| Formula | Symmetry | Theory | Remark | Result | expt. |
|---|---|---|---|---|---|
| GaAl2PN2 | P3m1, no. 156 | PET-OMAD-S (machine-learned potential) | without LO-TO splitting | highest optical phonon frequency at Γ 709 1/cm | - |
| Ta2Si (tantalum silicide) | I4/mcm, no. 140 | PBEsol | - | bulk resistivity at room temperature 37.3 μΩ cm | resistivity = 124 μΩ cm (C16) |